Calculated properties

[LDA] trigonal LaScNi2Sn2 [No. 164]: near-Fermi-level density of states (DOS, window half-width ≈ 0.2 eV) = 0.522 states/eV per atom
[r2SCAN+D3(BJ)] monoclinic NbMoSi4 [No. 12], at 4.5 GPa: average volume per atom = 13 Å^3/atom
[r²SCAN] rhombohedral HfZrSiP [No. 160], at the lattice parameters of HfZrAsP: mean nearest-neighbor separation = 2.634 angstrom, mean Si-site bond distance (CN = 6) = 2.742 angstrom
[HSE06] tetragonal Sr2Mn2OTe2F2 [No. 139], -1.5% [110] uniaxial strain: lowest optical phonon frequency at Γ (imaginary shown as negative) = 69.96 1/cm
[SG4] tetragonal ScZr2HgN [No. 123]: near-Fermi-level density of states (DOS, window half-width ≈ 0.2 eV) = 0.566 states/eV per atom, G_Hill = 86.28 GPa, polycrystalline Young's modulus (Hill) = 216.6 GPa, elastic tensor component C11 = 296.6 GPa, elastic tensor component C12 = 91.33 GPa, elastic tensor component C13 = 75.73 GPa
[r²SCAN] HfNb2VN4 [P3m1]: near-Fermi-level density of states (DOS, window half-width ≈ 0.2 eV) = 0.233 states/eV per atom
[HSE06] orthorhombic ordered K0.5Li0.5CuBr2 [No. 23], +1% [010] uniaxial strain: lowest optical phonon frequency at Γ (imaginary shown as negative) = 31.40 1/cm
[PBEsol] cubic V4FeW3 [No. 229], applied [110]–[001] shear of +1.8%: near-Fermi-level density of states (DOS, window half-width ≈ 0.2 eV) = 0.541 states/eV per atom, strain energy Es = 1.078 meV atom⁻¹, shear stress component = 1.514 GPa
[TPSS] La2Co4ZnGe3 [P-4m2]: near-Fermi-level density of states (DOS, window half-width ≈ 0.2 eV) = 0.944 states/eV per atom
[r²SCAN] PtPdCo4 [F-43m]: mass density = 11.97 g/cm3, mean nearest-neighbor separation = 2.495 angstrom, a = 6.680 angstrom, mean bond length at the Co site for 6-fold coordination = 2.362 angstrom
[PBEsol+DMFT] rhombohedral Ta2NbAu6 [No. 166]: calculated bandgap energy = 0.0 eV
[r²SCAN] trigonal MgYIr2Ga2 [No. 164]: lowest optical phonon frequency at Γ (imaginary shown as negative) = 75.36 1/cm